{"formula": "C18H10N2O", "sg": "P-1", "xc": "r²SCAN + SOC", "valence spin splitting [meV]": 0.00, "valence spin splitting coefficient α [eV Å]": 0.00, "conduction spin splitting [meV]": 0.00, "conduction spin splitting coefficient α [eV Å]": 0.00}
{"formula": "C11H6Cl2FN", "sg": "P-1", "xc": "r²SCAN+rVV10", "electrons per atom (filled shells, Cl 3p)": 5.0, "band centre from the valence band top (filled shells, Cl 3p) [eV]": -3.21, "electrons per atom (filled shells, F 2p)": 5.3, "band centre from the valence band top (filled shells, F 2p) [eV]": -5.94}